DFT results

Q: What does r2SCAN+SOC give for Sc3SiTe2(010) [C2/m] (film thickness 6.0 Å)?
A: The D(E) averaged from about 0.2 eV below to about 0.2 eV above EF is 0.545 states/eV per atom.

Q: What does DFT-PBEsol give for a (0001)-oriented surface of Au (gold) [R-3m] (film thickness 14.3 Å)?
A: The D(E) averaged from about 0.2 eV below to about 0.2 eV above EF is 0.312 states/eV per atom.

Task: estimate the HSEsol+SOC result for MgLa2Co2(101) [P4/mbm] (film thickness 8.7 Å).
Answer: D(E) averaged from about 0.2 eV below to about 0.2 eV above EF 0.530 states/eV per atom

Q: What does DFT (r2SCAN) give for a (101) film of Mn2Co4Ga2C (about 8 Å thick (on the ordered crystal's own axes), with Fe for the outermost Co)?
A: The D(E) averaged from about 0.2 eV below to about 0.2 eV above EF is 0.477 states/eV per atom, the spin polarisation in the vicinity of the Fermi level is -18.35 % and the largest single-site spin moment (m_max) is 3.528 μ_B.

Task: estimate the DFT-PBEsol result for Sr2PbGe2 [Cmmm].
Answer: D(E) averaged from about 0.2 eV below to about 0.2 eV above EF 0.406 states/eV per atom

Task: estimate the DFT-PBEsol result for CaPdNiP2(100) [I-4m2] (film thickness 8.0 Å).
Answer: D(E) averaged from about 0.2 eV below to about 0.2 eV above EF 0.417 states/eV per atom

Q: What does DFT-PBEsol give for CuO [I4/m]?
A: The D(E) averaged from about 0.2 eV below to about 0.2 eV above EF is 0.552 states/eV per atom.

Q: What does DFT (LDA) give for Ti2VSi2Ge [Cmmm]?
A: The D(E) averaged from about 0.2 eV below to about 0.2 eV above EF is 0.623 states/eV per atom.